DFT results

At the HSE06 hybrid DFT level, the N$_{i}$-Mn$_{Ga}$ associate in GaN (charge +1, spin 2, about Cs symmetry, nucleus: Ga with 4 N at 1.89 to 1.91 Å, 3.54 Å from the atom with the most spin) (remark: a state with opposed spins is lower; not HSE06's ground state) shows a quadrupole coupling eQVzz/h of ⁶⁹Ga of 36.8 MHz, a field-gradient asymmetry η of 0.08, a net spin on the atom (in its Voronoi cell) of -0.009 electrons, a net s spin on the atom (in its PAW sphere) of -0.004 electrons, a net p spin on the atom (in its PAW sphere) of -0.014 electrons and a net d spin on the atom (in its PAW sphere) of 0.002 electrons.